{"formula": "Ca3NiO4", "sg": "R-3c", "xc": "HSE06", "magnetization M [μ_B/atom]": 0.25}
{"formula": "ScHfCoZn", "sg": "P4mm", "case": "spins alternating (001) planes", "xc": "TASK", "remark": "doubtful", "magnetization M [μ_B/atom]": 0.00}
{"formula": "RuNiPtIn", "sg": "F-43m", "xc": "WC", "magnetization M [μ_B/atom]": 0.34}
{"formula": "Ba3SrFe2Se9", "sg": "P3m1", "xc": "PBEsol", "remark": "not the ground state", "magnetization M [μ_B/atom]": 0.00}
{"formula": "MnCo2Pb", "sg": "Fm-3m", "case": "-0.75% uniaxial strain along [001]", "xc": "r2SCAN", "magnetization M [μ_B/atom]": 1.39}
{"formula": "USn", "sg": "R-3m", "xc": "PBEsol", "magnetization M [μ_B/atom]": 1.02}
{"formula": "rutile VO2", "sg": "P42/mnm", "case": "+1.5% uniaxial strain along [110]", "xc": "r2SCAN+rVV10", "magnetization M [μ_B/atom]": 0.33}
{"formula": "MoPO5", "sg": "C2/c", "case": "at 2 GPa", "xc": "r2SCAN", "magnetization M [μ_B/atom]": 0.14}
{"formula": "MnCu3Zn4", "sg": "P4/mmm", "case": "-0.75% biaxial strain in the (100) plane", "xc": "MS1", "magnetization M [μ_B/atom]": 0.34}
{"formula": "Mn3Pt4Cu", "sg": "P4/mmm", "xc": "PBEsol", "remark": "not the ground state", "magnetization M [μ_B/atom]": 1.54}
{"formula": "Ba2LaRuO6", "sg": "R-3", "xc": "TASK", "magnetization M [μ_B/atom]": 0.30}
{"formula": "GdMoO4", "sg": "I4_1/amd", "xc": "PBEsol+U", "magnetization M [μ_B/atom]": 1.32}
{"formula": "Pb2RuTaO6", "sg": "P4/mmm", "case": "+2% biaxial strain in the (110) plane", "xc": "OFR2", "magnetization M [μ_B/atom]": 0.10}
{"formula": "Fe2Ru2Pt4Ni5", "sg": "Cm", "xc": "r2SCAN+rVV10", "magnetization M [μ_B/atom]": 1.11}
{"formula": "CuCr2SnO6", "sg": "R3", "xc": "HSE06", "magnetization M [μ_B/atom]": 0.50}
{"formula": "TiNbO4", "sg": "I-4m2", "case": "+2.25% shear strain between [100] and [001]", "xc": "PBEsol", "magnetization M [μ_B/atom]": 0.09}